Simulation summary

Formula, Symmetry, Case, Method, Remark, Bader charge of Mg (mean over 3 atoms 4.4 Å from the defect's centre) [e]
magnesium monoxide, Fm-3m, "V_Mg-V_O complex, charge state -2", DFT-r2SCAN, leaves out electrons in basins with no nucleus, 1.66